Calculated properties

| formula | symmetry | case | functional | workfunction [eV] |
|---|---|---|---|---|
| C2 N1 Ta6 | P-31m, #162 | (0001)-oriented surface | DFT-r2SCAN | 4.80 |
| Pt2 Si1 Zn1 | P6_3/mmc, #194 | (10-12)-oriented surface | DFT-r2SCAN | 4.44 |